At the PBE+D3(BJ) level, cadmium fluoride (space group P4₂/mnm, #136) shows a density of 5.309 g/cm³ and a lattice constant a of 5.144 Å. Experiment gives CdF2 (Fm-3m) a density of 6.33 g/cm³ (298 K).
At the PBE level, antiperovskite Sr₃SnO (under uniaxial strain of -1% in the [110] direction) shows a density of 4.781 g/cm³, a mean distance to the nearest neighbour of 2.791 Å, a shortest distance from Sr to its first shell of neighbours of 2.578 Å, a longest distance from Sr to its first shell of neighbours of 2.598 Å and a mean transverse strain of 0.195 %. In the lab, unstrained Sr3SnO (perovskite type, Pm-3m) shows a density of 4.78 g/cm³.
At the PBE level, L10 PtFe (space group P4/mmm, #123) shows a density of 14.89 g/cm³, a mean distance to the nearest neighbour of 2.695 Å, a lattice constant a of 2.726 Å, a lattice constant c of 3.767 Å and a mean distance from the Pt site to its 12 nearest neighbours of 2.705 Å. In experiments on PtFe (P4/mmm), a = 2.719, c = 3.722 Å (ordered FePt, small tetragonal cell). In experiments on PtFe (tetraferroplatinum, P4/mmm), the density is 15.07 g/cm³.
According to PBE, Au₄PbBi (space group F4̄3m, #216) (ε_biax = -0.8% in the (001) plane) has a density of 14.96 g/cm³, a mean distance to the nearest neighbour of 3.013 Å, a shortest distance from Au to its first shell of neighbours of 2.846 Å, a longest distance from Au to its first shell of neighbours of 2.881 Å and a strain normal to the (001) plane of 1.399 %.
At the r2SCAN level, GeHf₃O₈ (space group P312, #149) shows a density of 3.820 g/cm³, a mean distance to the nearest neighbour of 1.852 Å, a lattice constant a of 6.043 Å, a lattice constant c of 20.24 Å and a mean distance from the Hf site to its 4 nearest neighbours of 1.936 Å.
According to PBE, HfGa (space group P-6m2) has a density of 10.50 g/cm³, a mean distance to the nearest neighbour of 2.939 Å, a lattice constant a of 3.124 Å, a lattice constant c of 4.642 Å and a mean distance from the Ga site to its 12 nearest neighbours of 3.032 Å.
At the PBEsol level, cadmium sulphide (space group P6₃/mmc, #194) shows a density of 5.961 g/cm³, a mean distance to the nearest neighbour of 2.720 Å, a lattice constant a of 3.818 Å, a lattice constant c of 6.377 Å and a mean distance from the Cd site to its 8 nearest neighbours of 2.837 Å. In experiments on CdS (hexagonal, P63mc), the density is 4.826 g/cm³ (single crystal, 298 K).
According to r2SCAN, Sc₃HfRu₈ (space group R3m, #160) has a density of 9.626 g/cm³, a mean distance to the nearest neighbour of 2.718 Å, a lattice constant a of 5.154 Å, a lattice constant c of 25.24 Å and a mean distance from the Ru site to its 6 nearest neighbours of 2.577 Å.